r²SCAN gives scandium on the zirconium site in rhombohedral NbZrC₂ [R3̄m, #166] (14.3% Sc substitution) a cell parameter a of 3.234 Å, a cell parameter along the c axis of 15.95 Å, a mean distance between the dopant and its 6 nearest neighbours of 2.329 Å and a per-atom volume change ΔV/V_0 of -0.348 %.
PBE gives LaB5C [P4mm] a cell parameter a of 4.165 Å, a cell parameter along the c axis of 3.953 Å, a density of 4.963 g/cc, an average nearest-neighbor distance of 1.808 Å and a minimum nearest-neighbour distance of 1.554 Å.
PBE+D3(BJ) gives germanium on the gallium site (site 2 of 8) in monoclinic ordered GaSe₀.₈₇₅S₀.₁₂₅ [Cm, #8] (1 of 16 replaced) a cell parameter a of 32.29 Å, a b of 3.781 Å, a cell parameter along the c axis of 6.500 Å, a mean distance between the dopant and its 4 nearest neighbours of 2.503 Å and a per-atom volume change ΔV/V_0 of 0.808 %.
PBEsol predicts that rhombohedral PbMgCSe [R3m, #160] has a cell parameter a of 3.913 Å, a cell parameter along the c axis of 20.49 Å, a density of 5.913 g/cc, an average nearest-neighbor distance of 2.318 Å and a minimum nearest-neighbour distance of 2.126 Å.
PBEsol gives gallium on the silicon site in stishovite (silicon dioxide) (1 of 8 replaced) a cell parameter a of 4.239 Å, a cell parameter along the c axis of 2.718 Å, a mean distance between the dopant and its 6 nearest neighbours of 1.914 Å and a per-atom volume change ΔV/V_0 of 3.479 %.
rVV10 gives monoclinic PtSn₂S₃Se₃ [Cm, #8] a cell parameter a of 19.64 Å, a b of 3.789 Å, a cell parameter along the c axis of 5.728 Å, a density of 5.966 g/cc, an average nearest-neighbor distance of 2.576 Å and a lattice angle β of the conventional cell of 90.27 deg.
LDA predicts that alpha-pentatantalum trisilicide has a cell parameter a of 6.464 Å and a cell parameter along the c axis of 11.73 Å. In the lab, it shows a = 6.516, c = 11.873 Å (α, Cr5B3 type).
PBEsol gives cuprostibite (dicopper antimonide) a cell parameter a of 3.959 Å and a cell parameter along the c axis of 6.056 Å. Experimentally, it has a = 4, c = 6.092 Å (tetragonal).